Simulation summary

[DFT-r2SCAN] NbFe4Rh in F-43m, Mn substituting for Nb, 1 in 4 (remark: doubtful): ΔE_sub = 0.69 eV